| Crystal | Symmetry | System | Method | Mean atomic volume [Å³ per atom] |
|---|---|---|---|---|
| Pb2ZnGe2O7 | P-421m | at 6 GPa | PBEsol | 14.1 |
| C8H8OSe2 | P-1, no. 2 | under an applied pressure of 2 GPa | SevenNet-l3i5+D3(BJ) (machine-learned potential) | 9.6 |
| TiRuRhAl | F-43m | - | PET-MAD-S 1.6 (machine-learned potential) | 13.9 |
| Co7Ni2Cu | P3m1, no. 156 | - | CHGNet 0.3.0 (machine-learned potential) | 10.9 |